{"compound": "GdBiO3", "space_group": "R-3", "method": "r²SCAN", "mean atomic volume [Å³ per atom]": 15.9}
{"compound": "FeCo11", "space_group": "P-3m1", "method": "r²SCAN", "mean atomic volume [Å³ per atom]": 10.9}
{"compound": "Cs4Bi2O5", "space_group": "C2/m", "method": "r2SCAN+rVV10", "mean atomic volume [Å³ per atom]": 26.0}
{"compound": "Ti6GaC5Sb", "space_group": "P-6m2", "method": "r²SCAN", "mean atomic volume [Å³ per atom]": 12.6}
{"compound": "CuCd3InS5", "space_group": "C2, No. 5", "method": "r²SCAN", "mean atomic volume [Å³ per atom]": 23.7}
{"compound": "Sr53Sn27", "space_group": "F-43m", "method": "r²SCAN", "mean atomic volume [Å³ per atom]": 43.3}
{"compound": "Zn9Se8Cl2", "space_group": "P42/nmc, No. 137", "method": "r2SCAN+rVV10", "mean atomic volume [Å³ per atom]": 22.6}
{"compound": "Fe2TcIn", "space_group": "I4/mmm", "method": "r²SCAN", "mean atomic volume [Å³ per atom]": 15.0}
{"compound": "ScZr6Pb2C6", "space_group": "R-3m, No. 166", "method": "r²SCAN", "mean atomic volume [Å³ per atom]": 15.7}
{"compound": "RbZr2OTe2", "space_group": "Amm2, No. 38", "method": "r2SCAN+rVV10", "mean atomic volume [Å³ per atom]": 28.2}
{"compound": "Ba2SrAl2As2P2", "space_group": "C2/c, No. 15", "method": "r²SCAN", "mean atomic volume [Å³ per atom]": 27.7}
{"compound": "CsRh48Te8", "space_group": "P4mm, No. 99", "method": "r2SCAN+rVV10", "mean atomic volume [Å³ per atom]": 17.3}
{"compound": "NbO(AsO4)", "space_group": "P21/c, No. 14", "method": "r²SCAN", "mean atomic volume [Å³ per atom]": 15.0}
{"compound": "SmCo2RuB2", "space_group": "Cmmm, No. 65", "method": "r²SCAN", "mean atomic volume [Å³ per atom]": 11.8}
{"compound": "Ca6HgSn2Te9", "space_group": "P-31m", "method": "r²SCAN", "mean atomic volume [Å³ per atom]": 32.3}
{"compound": "K2ZnH4", "space_group": "Pnma, No. 62", "method": "r²SCAN", "mean atomic volume [Å³ per atom]": 16.2}